When MoTi₃N₅ [Cmcm] is calculated with r2SCAN, the volumetric mass density is 5.57 g/cm3, the cohesive energy per atom is 6.23 eV/atom and the total density of states (TDOS) at EF is 0.266 per eV per atom.
We ran r2SCAN+rVV10 on SnGa₂HgAs₄(114) surface [I4̄] and found that its surface energy γ is 0.8 J/m2.